Calculated properties

| formula | system | theory | remark | result |
|---|---|---|---|---|
| 2-dimethylaminoethanol adsorbed on bare Cu(111) | coverage 1.14 per nm², intact | r²SCAN+rVV10 | - | E_def,surf 0.13 eV; adsorbate strain energy (distortion/interaction analysis) 0.28 eV; interaction energy of the deformed adsorbate and surface -1.44 eV; non-local van der Waals contribution to the adsorption energy -0.54 eV |
| pristine TiN(100) | reaction Ru(tmm)(CO)3 → RuC7H6O3* (in which its C bonds to the surface's N; Ru(tmm)(CO)3 = tricarbonyl(trimethylenemethane)ruthenium), 1.16 nm² supercell | optB88-vdW//r²SCAN+rVV10 | not checked against measurements | energy of the adsorbed products relative to the separated reactants -1.08 eV |
| amorphous SiO₂ slab terminated with OH at an areal density of 4.1 nm⁻² | etch step (*O)3Si(OH) + H2O(g) + NH3(g) → (*O)2Si(OH)2 + *OH + NH3(g) (H2O breaking the Si-O back bond, with NH3 as the proton's relay), four-coordinate Si site, Si-O = 1.59/1.62/1.64/1.65 Å in the initial state, 1.62 Å bond dissociates, 1.45 nm² periodic cell | HSE06-D3(BJ)//r²SCAN+rVV10 with a CCSD(T) cluster correction | r2SCAN+rVV10 missed its lab check on barriers; a better way to the gas may need less; one patch of a glass that a learned potential made; one site of one small amorphous model; the saddle covers only part of the step; the surface is metastable, as it has a lower form | overall activation energy (maximum energy rise from any state to any later state, desorption included) 1.74 eV |
| H₂SO₄-assisted hydrolysis of the Si–O bond in the SiO₂ cluster model Si(OSiH₃)F₂-OSiH₃ in aqueous solution | associative reaction path, 1 M etchant as a preformed complex, 3 added explicit waters | PBE0-D3(BJ)/SMD//B3LYP-D4 | this method missed its lab check; the change with temperature is unreliable | log10 of the pseudo-first-order Eyring rate constant per bond in s⁻¹ at 80 °C and 1 mol/L preassociated etchant 1.6; log10 of the pseudo-first-order Eyring rate constant per bond in s⁻¹ at 160 °C and 1 mol/L preassociated etchant 1.8 |